First-principles data

- Fe4B3 (C2/c): DFT-PBEsol ΔHf -0.39 eV per atom
- Cs5RbCl6 (P2/m): DFT-PBE volume per atom 36.1 Å3/atom
- Al4PAs2Sb (Pmm2): GFN1-xTB (tight binding) (remark: without LO-TO splitting) highest optical phonon frequency at Γ 413 cm-1
- HfVTi2O8 (Cmm2), -0.5% biaxial strain in the (100) plane: optB86b-vdW magnetization M 0.08 μ_B/atom
- K3TaO8 (I-42m), -0.8% biaxial strain in the (001) plane: PBE0@PBE calculated band gap Eg 6.32 eV
- Hf2TiNbN4 (R3m), biaxial ε∥ = +2%, (0001) plane: DFT-r2SCAN DOS near EF (about ±0.2 eV) 0.392 states/eV per atom, direction-averaged in-plane stress σip (positive for tension) 8.072 GPa
- D03 Cu3Al: SevenNet-l3i5 (machine-learned potential) volume per atom 12.4 Å3/atom
- Hf3P2S3 (P-62m), uniaxially strained by +2.4% along [11-20]: DFT-PBEsol DOS near EF (about ±0.2 eV) 0.144 states/eV per atom, E_strained − E_unstrained 6.420 meV per atom, stress along the uniaxial loading direction (positive for tension) 4.597 GPa
- HfTaNb2N4 (P2/m): DFT-PBE volume per atom 11.0 Å3/atom
- Zr2NbN3 (P-3m1), biaxial ε∥ = -2%, (0001) plane: DFT-PBEsol (remark: doubtful) E_strained − E_unstrained 13.15 meV per atom
- Cu3PbO4 (Cm), on the lattice of Sn3PbO4: DFT (LDA) DOS near EF (about ±0.2 eV) 0.852 states/eV per atom, largest local magnetic moment (spin contribution) 0.032 Bohr magnetons
- Ba2SnTiO6 (P4/mmm), -1% biaxial strain in the (001) plane: DFT-PBE calculated direct gap Eg,dir 2.014 eV
- Mo2Si5C7 (R3m), at a pressure of 2 GPa: DFT-PBEsol length of lattice vector a 3.082 angstrom, length of lattice vector c 55.51 angstrom, ρ_calc 4.543 g/cm^3, average distance from each atom to its closest neighbor 1.904 angstrom, distance from silicon to the closest atom in its first coordination shell 1.880 angstrom, distance from silicon to the furthest atom in its first coordination sphere 1.907 angstrom
- BaSrCrO4 (Pna2_1): PBE+U magnetization M 0.29 μ_B/atom
- H2HgSiO4 (Pmc2_1): DFT-r2SCAN volume per atom 9.0 Å3/atom
- WMoO6 (P21), +1.5% uniaxial strain along [010]: PBE0@PBE calculated direct gap Eg,dir 3.634 eV